{"compound": "AsVO4", "space_group": "Cmcm", "method": "LDA+U", "total magnetic moment per atom [μB per atom]": 0.3}
{"compound": "L12 Pt3Fe", "method": "DFT (PBE)", "remark": "not the ground state", "total magnetic moment per atom [μB per atom]": 1.1, "measured": "Pt3Fe (disordered fcc, Fm-3m): saturation moment per atom 1 μB (disordered by cold working, low temperature)"}
{"compound": "SrEu", "space_group": "Cmmm", "method": "DFT (PBEsol)", "total magnetic moment per atom [μB per atom]": 0.0}
{"compound": "NbReS2Se2", "space_group": "P3m1", "method": "r2SCAN meta-GGA", "total magnetic moment per atom [μB per atom]": 0.1}
{"compound": "rutile VO2", "space_group": "P42/mnm", "system": "spins ferromagnetic", "method": "LDA+U", "total magnetic moment per atom [μB per atom]": 0.3}
{"compound": "SbNi2AlO6", "space_group": "R3", "system": "under biaxial strain of -1% in the (0001) plane", "method": "DFT (PBE)", "total magnetic moment per atom [μB per atom]": 0.0}
{"compound": "Co", "space_group": "Fm-3m", "method": "DFT (PBEsol)", "total magnetic moment per atom [μB per atom]": 1.6, "measured": "saturation moment per atom 1.7 μB (fcc, bulk phase value)"}
{"compound": "MgCuVO4", "space_group": "Cmcm", "method": "PBE+U", "total magnetic moment per atom [μB per atom]": 0.0}
{"compound": "WMoO5", "space_group": "C2/m", "system": "C2/m-type order, 86% pairs of dissimilar atoms", "method": "HSE06 hybrid DFT", "total magnetic moment per atom [μB per atom]": 0.2}
{"compound": "VSnTe4", "space_group": "P2/m", "system": "applied [100]–[010] shear of +2.25%", "method": "DFT-LDA", "total magnetic moment per atom [μB per atom]": 0.0}
{"compound": "MnFePd3Co3", "space_group": "P2/m", "system": "under biaxial strain of +4.5% in the (010) plane", "method": "DFT (PBEsol)", "total magnetic moment per atom [μB per atom]": 1.6}
{"compound": "GdYSb2", "space_group": "R-3m", "method": "PBEsol+U", "total magnetic moment per atom [μB per atom]": 1.8}